Within HSE12s, HfTiNiSi3 (Amm2) is found to have a volume per atom of 14.8 Å³ per atom.
Within HSE, InTeS (Cmcm) (at 3 GPa) is found to have a volume per atom of 25.0 Å³ per atom.